With r2SCAN meta-GGA, we obtain for Sr$_3$PbH$_2$ (strontium lead hydride) (Cmcm) a formation enthalpy of -0.7 eV/atom.
Calculations on Y3MnO (P4/mbm) with r2SCAN meta-GGA yield an electronic DOS in a window of about ±0.2 eV centered on the Fermi energy of 0.679 states/eV per atom, a spin polarisation of the electronic states near the Fermi level of -14.32 % and a maximum atom-resolved spin moment of 4.456 Bohr magnetons.
Calculations on MgAu2SiSe4 (I-42m) with HSE06 hybrid DFT yield an electron band mass of 0.10 m_0.
With DFT (PBEsol), we obtain for TaCo$_6$Si$_5$ (tantalum cobalt silicide) (Cmmm) (at 6 GPa) an electronic DOS in a window of about ±0.4 eV centered on the Fermi energy of 0.700 states/eV per atom.
With MACE-MPA-0+D3(BJ) (machine-learned potential), we obtain for Mg$_2$ZrPbO$_6$ (magnesium zirconium lead oxide) (R3) (+1% biaxial strain in the (0001) plane) an elastic strain energy of 2.165 meV/atom and a mean in-plane stress (negative in compression) of 2.869 GPa.
With RPA@r2SCAN, we obtain for intermetallic TiPt (R-3m) a formation enthalpy of -0.6 eV/atom.
Calculations on CrIrTe (chromium iridium telluride) (Cmcm) (at 2 GPa) with r2SCAN+D3(BJ) yield a first-shell Cr bond distance (max.) of 2.752 Å and a relative change in volume ΔV/V$_0$ of -3.668 %.
With HSE06 hybrid DFT, we obtain for ordered Cd$_{0.25}$Hg$_{0.5}$Zn$_{0.25}$Te (P-4m2) a lattice parameter a of 4.562 Å, a cell parameter along the c axis of 12.94 Å, a volumetric mass density of 6.716 g/cm3 and a nearest-neighbor distance averaged over all atoms of 2.780 Å.